Calculated properties

- zinc blende gallium monoarsenide (F-43m), Mg interstitial defect, charge +2, no free-carrier scattering, 1e20 defects/cm³, 300 K, relaxation-time approximation: PBEsol (partly with r2SCAN force constants) + T-matrix and Boltzmann transport (remark: the same calculation in r2SCAN missed its lab check on dopants that give free carriers; the defect's scattering is probably a little low) phonon frequency f_50 at 50% of the accumulated κph 1.3 THz, MFP below which phonons contribute 50% of the lattice thermal conductivity 320 nm
- w-indium mononitride, Sn dopant on an In site, charge +1, no free-carrier scattering, 1e20 defects/cm³, 300 K, relaxation-time approximation: HSE06 (partly with r2SCAN force constants) + T-matrix and Boltzmann transport (remark: the same calculation in r2SCAN missed its lab check on dopants that give free carriers; the defect's scattering is probably a little low) phonon frequency f_50 at 50% of the accumulated κph 2.3 THz, MFP below which phonons contribute 50% of the lattice thermal conductivity 250 nm
- β-trisilicon tetranitride, Nb dopant on a Si site, charge +1, no free-carrier scattering, 1e20 defects/cm³, 300 K, relaxation-time approximation: PBEsol (partly with r2SCAN force constants) + T-matrix and Boltzmann transport (remark: the same calculation in r2SCAN missed its lab check on dopants that give free carriers; the defect's scattering is probably a little low; may not be converged in the phonon mesh; this method makes the pure crystal's conductivity far too high) phonon frequency f_50 at 50% of the accumulated κph 3.1 THz, MFP below which phonons contribute 50% of the lattice thermal conductivity 110 nm
- B3 aluminium antimonide, Si dopant on an Al site, charge +1, no free-carrier scattering, 1e20 defects/cm³, 300 K, relaxation-time approximation: PBEsol (partly with r2SCAN force constants) + T-matrix and Boltzmann transport (remark: the same calculation in r2SCAN missed its lab check on dopants that give free carriers; the defect's scattering is probably a little low) phonon frequency f_50 at 50% of the accumulated κph 1.2 THz, MFP below which phonons contribute 50% of the lattice thermal conductivity 570 nm